DFT results

| Compound | Case | Theory | Ground-state partial charge on arsenic from Bader analysis [e] | Bader charge difference Δq of As (defective minus pristine crystal) [e] |
|---|---|---|---|---|
| GaAs | As–B defect pair (AsGa–BGa), charge 0, atom: As with 4 As at 2.53 to 2.67 Å, part of the defect | r2SCAN | 0.21 | 0.88 |